Calculated properties

| crystal | symmetry | system | method | remark | result |
|---|---|---|---|---|---|
| cubic TaRhCo₄ | F-43m | - | PBEsol+DMFT | - | largest screened d-shell local moment in the paramagnetic phase 0.547 Bohr magnetons; largest instantaneous d-shell moment m_inst 1.527 Bohr magnetons; mass enhancement m*/m 1.765 |
| tetragonal TaPd₂Zn | P4/mmm | - | HISS | - | calculated band-gap energy 0.00 eV |
| tetragonal Ni₅Au | P4/mmm | - | DFT-r2SCAN | - | near-Fermi-level density of states (DOS, window half-width ≈ 0.2 eV) 1.196 states/eV per atom; spin polarization ratio near the Fermi energy -73.64 %; highest spin magnetic moment among all atomic sites 0.785 Bohr magnetons |
| triclinic CsRb₂GaF₆ | P-1 | - | DFT-PBEsol | - | static dielectric constant ε0 7.2 |
| triclinic LuAlBr₂Cl₄ | P1 | - | rVV10 | - | bulk modulus B0 18 GPa |
| tetragonal TaRu₃Si₂ | P4/mmm | - | PET-OMat-S (machine-learned potential) | - | V/N 13.7 Å3/atom |
| YCuMnGe2 | I-4m2 | +0.75% uniaxial strain along [110] | MACE-MPA-0 (machine-learned potential) | without LO-TO splitting | maximum zone-center phonon frequency (no LO-TO splitting) 222 cm⁻¹ |
| orthorhombic VGe₂ | Fddd | - | DFT-PBEsol | - | near-Fermi-level density of states (DOS, window half-width ≈ 0.2 eV) 0.735 states/eV per atom |